alpha-stannous sulfide
functional: DD-RSH-CAM with spin-orbit coupling
calculated band gap: 1.31 eV
observed: band gap 1.1 eV (orthorhombic, approximate)

monoclinic barium manganese oxide BaMnO2 (C2/c, no. 15)
functional: r2SCAN+U
calculated band gap: 1.57 eV

triclinic Ba4Mg3C8O22 (P-1, no. 2)
functional: PBE0
calculated band gap: 5.58 eV

LiSmSe2 (I41/amd)
functional: DFT (r2SCAN)
remark: 4f levels left out
calculated band gap: 1.92 eV